DFT results

r2SCAN+rVV10 gives the reaction O-SiH(NMe2)2* + H2O → O-SiH(NMe2)(OH)* + HNMe2 (co-reactant's ligand exchange; following O-H* + SiH(NMe2)3 → O-SiH(NMe2)2* + HNMe2; the grafted Si is bonded to one O of the surface) on hydroxylated HfO2(-111) of the monoclinic phase, with 2.3 terminal and 2.3 bridging OH groups per nm² (periodic cell with a 1.31 nm² cross section) (remark: not checked against measurements; includes a rearrangement after desorption; the by-product is still bonded) an energy required to desorb the gaseous product of -0.18 eV.
RPBE//r2SCAN+rVV10 gives the etch step (*O)3SiF + HCl(g) + NH3(g) → (*O)2SiClF + *OH + NH3(g) (HCl breaking the Si-O back bond, with NH3 as the proton's relay) on α-cristobalite SiO2(101) surface with 4.9 single silanols/nm² (periodic slab with a lateral area of 1.63 nm²) (remark: not checked against measurements; a better way to the gas may need less; the product is barely a minimum) an E_des of the gaseous product of 0.06 eV.
rev-vdW-DF2//r2SCAN+rVV10 predicts that the reaction N-Ta(NtBu)(NEt2)2* + N2H4 → N-Ta(NtBu)(NEt2)(NHNH2)* + HNEt2 (co-reactant's ligand exchange; following N-H* + Ta(NtBu)(NEt2)3 → N-Ta(NtBu)(NEt2)2* + HNEt2; the grafted Ta is bonded to one NH of the surface) on β-Si3N4(0001) surface with 6.0 NH2/nm² and 6.0 NH/nm² (periodic cell with a 1.50 nm² cross section) (remark: not checked against measurements; includes a rearrangement after desorption) has an energy required to desorb the gaseous product of -0.34 eV.
RPBE//r2SCAN+rVV10 predicts that the reaction O-H* + Zr(NEtMe)4 → O-Zr(NEtMe)3* + HNEtMe (first ligand exchange) on hydroxylated hexagonal La2O3(0001) at a coverage of 10.0 OH per nm² (1.20 nm² slab cell) (remark: not checked against measurements; includes a rearrangement after desorption) has a ΔE_des of the gaseous product of -1.69 eV.
HSE06-D3(BJ)//r2SCAN+rVV10 predicts that the etch step *In + *OH + HF(g) → *In-F + H2O(g) (HF turning OH into H2O) on hydroxylated c-In2O3(111) (bixbyite) with 3.4 bridging OH per nm² (periodic slab with a lateral area of 1.78 nm²) (remark: not checked against measurements; includes a rearrangement after desorption) has an E_des of the gaseous product of 0.86 eV.
RPBE//r2SCAN+rVV10 gives the etch step *OH + *OH → *O + H2O(g) (H2O forming from OH and a neighbouring OH; once the site has reacted with 2 HCl) on clean (010)-oriented β-Ga2O3 surface (periodic slab with a lateral area of 1.37 nm²) (remark: not checked against measurements; includes a rearrangement after desorption; the surface is metastable, as it has a lower form) an E_des of the gaseous product of 0.96 eV.
r2SCAN+rVV10 predicts that the etch step *GaCl2 + *N + HF(g) + HF(g) → *GaCl2-F + *N-H + HF(g), where F is shared with Ga and Ga (HF splitting its H-F bond over GaCl2 and N, with a second HF as the proton's relay) on GaN(0001) with three Cl for every four top Ga atoms (lateral cell area of 1.05 nm²) (remark: not checked against measurements; a better way to the gas may need less; other bonds change too; the polar slab has an unscreened field; the product isn't quite the equation's) has an energy change on desorption of the gaseous product of 0.21 eV.
HSE06-D3(BJ)//r2SCAN+rVV10 predicts that the etch step (*Ge)2(*GeH)Ge• + SF4(g) → (*Ge)2(*GeH)GeF + SF3(g) (the dangling bond taking F from SF4) on Ge(100)(2×1) with two H atoms per dimer (one on each Ge) (periodic slab with a lateral area of 1.28 nm²) (remark: not checked against measurements; a structure isn't fully relaxed; its electronic state is in doubt) has an E_des of the gaseous product of 0.22 eV.
r2SCAN+rVV10 gives the etch step (*C)2CH2 → the surface without it + CH2(g) (CH2 leaving; once the site has reacted with 1 H2) on diamond(111), with one H on each top C atom (0.88 nm² cell) (remark: this method missed its lab check on desorption; the path was followed in a higher electronic state) an E_des of the gaseous product of 0.18 eV.